Computed values

r2SCAN predicts that tetragonal LiMgIn$_2$ in P4/mmm, #123 has a mass density of 5.06 g/cm3 and an energy above the lowest-energy combination of other phases of 17 meV per atom.

PBE gives cubic Ti$_2$TaRu in Fm-3m, #225 a mass density of 9.87 g/cm3, an energy above the lowest-energy combination of other phases of 177 meV per atom, an energy of cohesion of 6.56 eV per atom and an electronic density of states at the Fermi level N(E$_F$) of 1.39 per eV per atom.

r²SCAN+rVV10 gives tetragonal Re$_2$Cu$_8$Al$_5$ in I4/mmm, #139 a mass density of 8.96 g/cm3, an energy above the lowest-energy combination of other phases of 12 meV per atom, an energy of cohesion of 4.75 eV per atom and an electronic density of states at the Fermi level N(E$_F$) of 0.24 per eV per atom.

r²SCAN+rVV10 gives orthorhombic CsP$_2$ in Cmcm, #63 a mass density of 3.09 g/cm3, an energy above the lowest-energy combination of other phases of 87 meV per atom, an energy of cohesion of 3.11 eV per atom and an electronic density of states at the Fermi level N(E$_F$) of 0.17 per eV per atom.

r2SCAN predicts that rhombohedral HgHfO$_3$ in R-3c, #167 has a mass density of 10.87 g/cm3 and an energy of cohesion of 5.44 eV per atom.

r2SCAN gives monoclinic K$_2$MgCl$_4$ in P2$_1$, #4 a mass density of 1.92 g/cm3 and an energy above the lowest-energy combination of other phases of 36 meV per atom.

r²SCAN+rVV10 gives cubic ThBi$_3$ in Pm-3m, #221 a mass density of 11.94 g/cm3, an energy above the lowest-energy combination of other phases of 117 meV per atom, an energy of cohesion of 3.90 eV per atom and an electronic density of states at the Fermi level N(E$_F$) of 0.43 per eV per atom.

r2SCAN predicts that hexagonal Li$_2$PtSi in P6$_3$/mmc, #194 has a mass density of 6.32 g/cm3, an energy above the lowest-energy combination of other phases of 92 meV per atom, an energy of cohesion of 3.99 eV per atom and an electronic density of states at the Fermi level N(E$_F$) of 0.40 per eV per atom.